First-principles data

amorphous oxide of Ga and Zn in the atomic ratio 5:1, O atom (bonded to 3 Ga; 2.91 Å from the defect) at an O vacancy (charge 0; the missing O was bonded to 3 Ga; nearest metals Ga at 1.5 Å, Ga at 1.6 Å, Ga at 2.8 Å, Ga at 3.1 Å and Ga at 3.7 Å) | HSE06 on r2SCAN geometries (remark: such values missed their lab check; a learned potential made the glass) | quadrupole coupling C_Q of ¹⁷O: 6.42 MHz
α-cristobalite SiO$_2$(101) surface with 4.9 single silanol groups/nm², reaction O-SiH3* + AcOH → O-SiH2(OAc)* + H2 (co-reactant's ligand exchange; following O-H* + SiH3(NiPr2) → O-SiH3* + HNiPr2; the grafted Si is bonded to one O of the surface), simulation cell of area 1.63 nm² | r2SCAN+rVV10 | highest occupied level of the slab (after the step, with any gaseous product gone, relative to vacuum): -7.37 eV | lowest unoccupied level of the slab (after the step, with any gaseous product gone, relative to vacuum): -1.67 eV | change in the cell's outward dipole (after the step, with any gaseous product gone, from the surface before the step): -0.20 e Å
amorphous oxide of In and Ga in the atomic ratio 2:1, O atom (bonded to 2 In and 1 Ga at 1.87 to 2.14 Å) (the higher in coupling of 2 such), quenched sample no. 8, free of defects | r2SCAN with semicore states (remark: such values missed their lab check; a learned potential made the glass) | quadrupole coupling C_Q of ¹⁷O: 3.91 MHz
Hf$_{0.5}$Zr$_{0.5}$O$_2$ (polar orthorhombic, No. 29) doped with Sc and Mo on 12.5% and 6.25% of the cation sites respectively, fully relaxed, one Hf$_{13}$Zr$_{13}$Sc$_4$Mo$_2$O$_{64}$ special quasirandom structure (SQS), single-domain, x_1 along the long axis and x_3 along P, with P referenced to fluorite | HSE06 (remark: not checked against measurements) | elastic constant C44: 82 GPa | elastic constant C55: 58 GPa | elastic constant C66: 105 GPa